Computed values

Calculations on Zr substituting for Co in L12 TaCo3 (space group Pm-3m) (1 in 24) with DFT-HSE06 yield a substitution energy of 1.37 eV.